{"compound": "amorphous indium-zinc oxide (2:1 In:Zn)", "system": "O atom (neighbours Zn at 1.96 Å (which has 4 O), In at 2.04 Å (5 O), In at 2.13 Å (6 O)), pristine structure from quench run 6, 1 eV line broadening, absolute energy scale set by the measured peak of ZnO", "method": "r2SCAN with a full core hole", "remark": "such values missed their lab check; a learned potential made the glass", "photon energy at which the O K-edge absorption cross section first reaches 0.25 Mb [eV]": 531.60, "center of gravity of the O K-edge absorption from 528 to 548 eV [eV]": 538.30, "O K-edge XAS peak position (1st of 3 peaks) [eV]": 533.5, "E_peak (O K-edge XAS, 2nd of 3 peaks) [eV]": 536.9, "E_peak (O K-edge absorption, peak 3 of 3) [eV]": 546.0}